## gaseous SiH3(OMe)⁺, doublet, cation of: methoxysilane
ωB97X-D3(BJ) results
maximum integrated Hirshfeld spin density on one terminal H atom directly bound to the central Si: 0.04
methoxido ligand spin population from Hirshfeld analysis: 0.90

## gaseous SiH2(OiPr), name: dihydrido(isopropoxo)silicon
ωB97X-D3(BJ) results
maximum integrated Hirshfeld spin density on one terminal H atom directly bound to the central Si: 0.07
Hirshfeld spin population on the isopropoxide ligand: 0.12